[DFT-r2SCAN] ZnGa2SnO6 (space group P-3m1): calculated occupied-unoccupied gap = 0.119 eV
[DFT-PBEsol] PtZnIn(110) slab (space group F-43m), d_slab = 10.9 Å: workfunction = 4.40 eV
[DFT (LDA)] RbVSe2 (space group Fddd): near-Fermi-level density of states (DOS, window half-width ≈ 0.4 eV) = 0.595 states/eV per atom, spin polarisation near the Fermi level = -10.32 %, maximum local spin moment = 0.569 μ_B
[PBEsol+D3(BJ)] Cs2AgCl7 (space group I4/mmm) (remark: doubtful: it includes the strain energy of another functional's geometry): ΔHf = -1.21 eV/atom
[LAK] Sn2Ge3C (space group P3m1): near-Fermi-level density of states (DOS, window half-width ≈ 0.4 eV) = 0.091 states/eV per atom
[DFT-r2SCAN] NbRu3Ni2Al4(010) slab (space group Amm2), d_slab = 6.3 Å: near-Fermi-level density of states (DOS, window half-width ≈ 0.2 eV) = 0.629 states/eV per atom
[TM] BeCN2 (space group I-42d): calculated largest energy gap near the Fermi level = 4.566 eV, calculated occupied-unoccupied gap = 4.566 eV
[DFT-r2SCAN] Ti6SnSb2 (space group P-62m), (10-10) surface, 12.4 Å film: near-Fermi-level density of states (DOS, window half-width ≈ 0.2 eV) = 1.079 states/eV per atom
[DFT-HSE06] Ga2SiS(110) slab (space group I-42d), d_slab = 7.8 Å: electron affinity χ = 3.77 eV
[DFT-r2SCAN] Mo2RuNi, slab cut parallel to the (100) plane, film thickness ca. 8 Å, Miller indices {110} in the underlying tetragonal lattice, Cu substitution at the outermost Ni positions: calculated bandgap = 0.00 eV
[DFT-HSE06] Zr3S(010) slab (space group Cmcm), d_slab = 5.0 Å (remark: doubtful: it includes the strain energy of another functional's geometry): surface energy = 1.88 J m⁻²
[DFT-r2SCAN] Ag9ZnAl2 (space group P4/mmm), Cu substitutional on Ag (site 3 of 4), 1 of 18 replaced: average of the 12 shortest interatomic distances from the doping site = 2.808 Å, atomic volume change ΔΩ/Ω0 = -1.496 %
[EV93] MgLa3Pt2AuIn2(010) slab (space group Amm2), d_slab = 13.2 Å: workfunction = 2.34 eV
[DFT-HSE06] SrCa2Ga9 (space group R-3m): cell volume per atom = 21.0 Å3/atom
[DFT-HSE06] KNaTeBr6(11-20) slab (space group P312), d_slab = 11.0 Å: calculated smallest direct gap = 1.847 eV
[DFT-r2SCAN] MoReS2Te2(110) slab (space group Imm2), d_slab = 5.0 Å: mean nearest-neighbor separation = 2.474 Å, film thickness t from the outermost nuclear positions = 3.901 Å, shortest interatomic distance = 2.311 Å
[DFT-HSE06] K2CuVS4(100) slab (space group Fddd), d_slab = 6.7 Å: magnetization M = 0.20 μ_B/atom
[PET-OMat-S (machine-learned potential)] Y2CSe (space group R-3m): cell volume per atom = 20.2 Å3/atom
[DFT-r2SCAN] Hf2TiS4Se2 (space group P-3m1), Cl substitutional on S (next to 3 Ti), doped with 25% chlorine: net spin magnetization integrated over the cell = 1 μ_B, maximum local spin moment = 0.890 μ_B
[DFT-r2SCAN] L12 TaRh3, Pd substitutional on Ta, 1 of 8 replaced: near-Fermi-level density of states (DOS, window half-width ≈ 0.4 eV) = 0.760 states/eV per atom
[HSEsol] wolframite-type MgWO4: calculated largest energy gap near the Fermi level = 4.905 eV, calculated occupied-unoccupied gap = 4.905 eV [measured: band gap = 4.06 eV (wolframite, direct, optical absorption)]
[optB88-vdW] SrS3(010) slab (space group Aea2), d_slab = 16.1 Å: ionization potential (IP) = 5.17 eV
[SevenNet-l3i5 (machine-learned potential)] Nb6Mo5Mn (space group Immm), neutral Mn antisite on the Mo site (site 1 of 3), vs. pure elements, 24 atoms/cell: defect formation enthalpy ΔHf = 0.22 eV
[HISS] ZnAl(100) slab (space group P4/nmm), d_slab = 4.2 Å: calculated bandgap = 0.00 eV
[vdW-DF-C09] ScPt5Pd2 (space group I4/mmm), neutral Pt antisite on the Pd site, vs. pure elements, 32 atoms/cell (remark: doubtful: it includes the strain energy of another functional's geometry): defect formation enthalpy ΔHf = 0.01 eV
[MS-PBEl] UPO4Cl(001) slab (space group Cmcm), d_slab = 7.0 Å: electron affinity χ = 4.30 eV
[DFT-r2SCAN] Ta8Ni(100) slab (space group I4/mmm), d_slab = 9.5 Å: near-Fermi-level density of states (DOS, window half-width ≈ 0.2 eV) = 0.997 states/eV per atom
[DFT-PBEsol] Ni8Ge3Si (space group Imm2): near-Fermi-level density of states (DOS, window half-width ≈ 0.4 eV) = 0.553 states/eV per atom
[r²SCAN+D3(BJ)] TaCuZn2(110) slab (space group P4mm), d_slab = 4.0 Å: near-Fermi-level density of states (DOS, window half-width ≈ 0.2 eV) = 0.562 states/eV per atom
[DFT-PBEsol] Li2SnPb3Cl10 (space group P1): cell volume per atom = 28.2 Å3/atom
[DFT-HSE06] K3WS4 (space group I-43m), neutral K vacancy, 32-atom supercell: near-Fermi-level density of states (DOS, window half-width ≈ 0.4 eV) = 0.472 states/eV per atom
[r²SCAN+rVV10] zincblende Si0.5Ge0.5, Na substitutional on Si, 1 of 27 replaced (remark: doubtful): substitutional energy = 2.68 eV